First-principles data

r2SCAN-D4//ωB97X-D3(BJ) predicts that the gas-phase dissociative electron attachment e⁻ + SiMe2(nBu) → SiMe2⁻ + nBu (remark: not checked against measurements) has a thermochemical threshold energy at 0 K of 1.97 eV.
ωB97M-V//ωB97X-D3(BJ) predicts that the gas-phase dissociative electron attachment e⁻ + MoOCl(OMe) → MoOCl⁻ + OCH3 (remark: not checked against measurements; a ground state's spin is unsure) has a thermochemical threshold energy at 0 K of 2.53 eV.
PBE0-D3(BJ)//ωB97X-D3(BJ) gives the gas-phase dissociative electron attachment e⁻ + MgCl(NMe2) → Mg(NMe2) + Cl⁻ (remark: not checked against measurements) a thermochemical threshold energy at 0 K of 1.16 eV.
CCSD(T)//ωB97X-D3(BJ) predicts that the gas-phase ion-pair formation e⁻ + RhCl → Rh⁺ + Cl⁻ + e⁻ (remark: not checked against measurements; an atom's spin-orbit lowering may be too small) has a thermochemical threshold energy at 0 K of 7.38 eV.
B2GP-PLYP-D3(BJ)//ωB97X-D3(BJ) predicts that the gas-phase dissociative ionization e⁻ + SeCl(SMe) → Se(SMe)⁺ + Cl + 2 e⁻ (remark: not checked against measurements) has a thermochemical threshold energy at 0 K of 10.74 eV.
ωB97M-V//ωB97X-D3(BJ) predicts that the electron-induced dipolar dissociation of gaseous CoBr₃ into Br⁻ and CoBr₂⁺ (remark: not checked against measurements; a ground state's spin is unsure) has a thermochemical threshold energy at 0 K of 8.25 eV.
ωB97M-V//ωB97X-D3(BJ) gives the electron-induced dipolar dissociation of gaseous Si₂H₅Cl into H⁻ and rearranged SiH₂ClSiH₂⁺ (parent molecule: chlorodisilane) (remark: not checked against measurements) a thermochemical threshold energy at 0 K of 10.13 eV.
r2SCAN-D4//ωB97X-D3(BJ) predicts that the gas-phase dissociative ionization e⁻ + InMe2(OtBu) → InMe(OtBu)⁺ + CH3 + 2 e⁻ (remark: not checked against measurements) has a thermochemical threshold energy at 0 K of 8.67 eV.
B2GP-PLYP-D3(BJ)//ωB97X-D3(BJ) predicts that the gas-phase dissociative electron attachment e⁻ + Al(NEt2)2 → Al(NEt2) + NEt2⁻ (remark: not checked against measurements) has a thermochemical threshold energy at 0 K of 1.32 eV.
r2SCAN-D4//ωB97X-D3(BJ) gives the gas-phase ion-pair formation e⁻ + HfMe(OMe) → Hf(OMe)⁺ + CH3⁻ + e⁻ (remark: not checked against measurements) a thermochemical threshold energy at 0 K of 8.87 eV.
ωB97M-V//ωB97X-D3(BJ) predicts that the gas-phase EI fragmentation TeHCl + e⁻ → [TeH]⁺ + Cl + 2e⁻ (remark: not checked against measurements) has a thermochemical threshold energy at 0 K of 11.53 eV.
B2GP-PLYP-D3(BJ)//ωB97X-D3(BJ) gives the gas-phase dissociative ionization e⁻ + GeCl4(NMe3) → GeCl4⁺ + NMe3 + 2 e⁻ (remark: not checked against measurements) a thermochemical threshold energy at 0 K of 11.63 eV.
CCSD(T)//ωB97X-D3(BJ) predicts that the gas-phase dissociative electron attachment e⁻ + CoO(OH)2 → CoO(OH)⁻ + OH (remark: not checked against measurements; some of this molecule's thresholds have a large triples correction) has a thermochemical threshold energy at 0 K of 0.06 eV.
r2SCAN-D4//ωB97X-D3(BJ) predicts that the gas-phase dissociative electron attachment e⁻ + GaCl(NEt2) → Ga(NEt2) + Cl⁻ (remark: not checked against measurements) has a thermochemical threshold energy at 0 K of -0.90 eV.
CCSD(T)//ωB97X-D3(BJ) gives the gas-phase dissociative ionization e⁻ + BHEt → BH + C2H5⁺ + 2 e⁻ (remark: not checked against measurements) a thermochemical threshold energy at 0 K of 11.38 eV.
r2SCAN-D4//ωB97X-D3(BJ) gives the gas-phase dissociative ionization e⁻ + Si(NiPr2) → Si⁺ + NiPr2 + 2 e⁻ (remark: not checked against measurements) a thermochemical threshold energy at 0 K of 12.02 eV.
r2SCAN-D4//ωB97X-D3(BJ) predicts that the gas-phase dissociative ionization e⁻ + TiF(NMe2) → TiF + NMe2⁺ + 2 e⁻ (remark: not checked against measurements; a ground state's spin is unsure; the ion is taken intact, though it has a lower isomer) has a thermochemical threshold energy at 0 K of 12.09 eV.
PBE0-D3(BJ)//ωB97X-D3(BJ) gives the gas-phase dissociative electron attachment e⁻ + GeH(OMe) → Ge(OMe)⁻ + H (remark: not checked against measurements) a thermochemical threshold energy at 0 K of 2.04 eV.
ωB97M-V//ωB97X-D3(BJ) predicts that the gas-phase ion-pair formation e⁻ + Zr(OMe)4(OH2) → Zr(OMe)4⁻ + H2O⁺ + e⁻ (remark: not checked against measurements) has a thermochemical threshold energy at 0 K of 13.41 eV.
r2SCAN-D4//ωB97X-D3(BJ) predicts that the gas-phase ion-pair formation e⁻ + SiF(OMe)3 → Si(OMe)3⁺ + F⁻ + e⁻ (remark: not checked against measurements) has a thermochemical threshold energy at 0 K of 9.80 eV.
CCSD(T)//ωB97X-D3(BJ) gives the gas-phase dissociative electron attachment e⁻ + BMe2(OiPr) → BMe(OiPr) + CH3⁻ (remark: not checked against measurements) a thermochemical threshold energy at 0 K of 4.28 eV.
ωB97M-V//ωB97X-D3(BJ) predicts that the gas-phase ion-pair formation e⁻ + ZrCl4(OMe2) → ZrCl3(OMe2)⁺ + Cl⁻ + e⁻ (remark: not checked against measurements) has a thermochemical threshold energy at 0 K of 7.10 eV.
r2SCAN-D4//ωB97X-D3(BJ) gives the gas-phase dissociative electron attachment e⁻ + CFClI → CFCl⁻ + I (remark: not checked against measurements) a thermochemical threshold energy at 0 K of 0.28 eV.
r2SCAN-D4//ωB97X-D3(BJ) gives the GeFBr + Br⁻ channel of DEA to gaseous GeFBr₂ (remark: not checked against measurements) a thermochemical threshold energy at 0 K of -1.76 eV.
r2SCAN-D4//ωB97X-D3(BJ) predicts that the gas-phase dissociative electron attachment e⁻ + V(NMe2)4 → V(NMe2)3⁻ + NMe2 (remark: not checked against measurements) has a thermochemical threshold energy at 0 K of 2.64 eV.
r2SCAN-D4//ωB97X-D3(BJ) gives the gas-phase dissociative ionization e⁻ + SiF3(NEt2) → SiF2(NEt2) + F⁺ + 2 e⁻ (remark: not checked against measurements) a thermochemical threshold energy at 0 K of 24.33 eV.
PBE0-D3(BJ)//ωB97X-D3(BJ) predicts that the gas-phase dissociative ionization e⁻ + Cr(OH) → Cr + OH⁺ + 2 e⁻ (remark: not checked against measurements) has a thermochemical threshold energy at 0 K of 16.42 eV.
CCSD(T)//ωB97X-D3(BJ) gives the gas-phase ion-pair formation e⁻ + EtSH → C2H5⁺ + SH⁻ + e⁻ (parent molecule: ethanethiol) (remark: not checked against measurements) a thermochemical threshold energy at 0 K of 8.94 eV.
r2SCAN-D4//ωB97X-D3(BJ) gives the gas-phase dissociative ionization e⁻ + AlCl2(SMe) → AlCl(SMe) + Cl⁺ + 2 e⁻ (remark: not checked against measurements) a thermochemical threshold energy at 0 K of 17.94 eV.
ωB97M-V//ωB97X-D3(BJ) gives the gas-phase dissociative ionization e⁻ + V(SH)4 → V(SH)3 + SH⁺ + 2 e⁻ (remark: not checked against measurements; unsure, as CCSD(T) disagrees) a thermochemical threshold energy at 0 K of 12.75 eV.
ωB97M-V//ωB97X-D3(BJ) gives the gas-phase ion-pair formation e⁻ + nPrCHO → CH2CH2CHO⁺ (much stretched) + CH3⁻ + e⁻ (parent molecule: butanal) (remark: not checked against measurements; DFT may falsely share the charge between the ion's pieces) a thermochemical threshold energy at 0 K of 11.82 eV.
ωB97M-V//ωB97X-D3(BJ) gives the gas-phase dissociative ionization e⁻ + Si(GeH3)(OMe)3 → Si(GeH3)(OMe)2 + OCH3⁺ (rearranged) + 2 e⁻ (remark: not checked against measurements) a thermochemical threshold energy at 0 K of 12.23 eV.